First-principles data

Within HSE06+D3(BJ), TiNb2WSe8 (Pmm2) is found to have a computed VBM–CBM gap of 0.00 eV.